DFT results

In replacing Pb (In(Pb)) (next to 3 S and 3 Se) in Pb5S2Se2Te in Cm, monoclinic (sublattice concentration 1/15) was studied in MACE-MPA-0 (machine-learned potential), where its ΔE_sub equals 0.44 eV.